Q: What does PBEsol ΔSCF on r²SCAN+rVV10 geometries give for a surface Ru atom (bonded to 9 Ru, and to Cl and Sn of the adsorbate; level with the adsorbate-free surface's top heavy atom) beside reacted SnCl4 (split into Sn (on Ru) and 4 × Cl (on Ru)) on clean (0001) surface of ruthenium (at a coverage of 0.99/nm²) (remark: its lab check passed, but had no case like this; other products may be lower)?
A: The binding energy Eb of the ruthenium 3d5/2 level with respect to the Fermi energy after calibration to one experimental line is 279.73 eV and the Ru 3d5/2 chemical shift referenced to the substrate's own Ru 3d5/2 line is -0.26 eV.